Tl6CoCl8 [R-3m] by r²SCAN+U+rVV10 -> mean Bader charge (Tl) 0.74 e, mean Bader charge (Co) 1.29 e, mean Bader charge (Cl) -0.71 e
Sc₅Mg₂Ir₂Au [#127] by r2SCAN -> interband ε2 (3 eV) 11, interband ε2 (5 eV) 8.3
Ti₄CP₂N [#164] by r2SCAN -> field gradient Vzz (C) 0.29 ×10²¹ V/m², field gradient's asymmetry (C) 0.00, field gradient Vzz (P) -2.75 ×10²¹ V/m², field gradient's asymmetry (P) 0.00, field gradient Vzz (N) -0.07 ×10²¹ V/m², field gradient's asymmetry (N) 0.00
La₆OsPt₂Cl₃ [#12] by r²SCAN+rVV10 -> calculated band gap with spin-orbit coupling 0.00 eV